tetragonal Ca5HSb3 in I4/mcm / HSE06 / computed least direct gap 1.42 eV / computed band gap with spin-orbit coupling 0.72 eV / density 3.77 g/cm³ / energy above competing phases 50 meV/atom
α-NaFeO2-type SrHfN2 in R-3m / r2SCAN, of the electrons alone, at long wavelengths / refractive index 2.928 / birefringence 0.150
BiMg2InO6 in R3 / a calculation of effective masses (r2SCAN on HSE06's structure, without spin-orbit coupling) / mean hole mass 3.68 mₑ / density-of-states mass of the electrons 0.35 mₑ / electron mass in the lightest direction 0.36 mₑ / electron mass in the heaviest direction 0.36 mₑ / electrons' distance to the next band at their edge 4.21 eV / density-of-states mass of the holes 13.52 mₑ
LiCa4Sb2N in I-4m2 / r2SCAN / volume 23.7 Å³/atom